Holes in ordered Ge0.1875Si0.8125 in No. 1 was studied in HSE06+SOC, where its absolute Seebeck coefficient S(T = 300 K) at doping level N = 1e+18 cm⁻³ equals 478 uV/K, its absolute Seebeck coefficient S(T = 300 K) at doping level N = 1e+19 cm⁻³ equals 289 uV/K, its absolute Seebeck coefficient S(T = 300 K) at doping level N = 1e+20 cm⁻³ equals 134 uV/K and its absolute Seebeck coefficient S(T = 300 K) at doping level N = 1e+21 cm⁻³ equals 29 uV/K. Within r²SCAN+SOC, holes in silver copper aluminum telluride AgCuAl2Te4 in No. 82 is found to have an absolute Seebeck coefficient S(T = 300 K) at doping level N = 1e+18 cm⁻³ of 449 uV/K, an absolute Seebeck coefficient S(T = 300 K) at doping level N = 1e+19 cm⁻³ of 264 uV/K, an absolute Seebeck coefficient S(T = 300 K) at doping level N = 1e+20 cm⁻³ of 121 uV/K and an absolute Seebeck coefficient S(T = 300 K) at doping level N = 1e+21 cm⁻³ of 41 uV/K.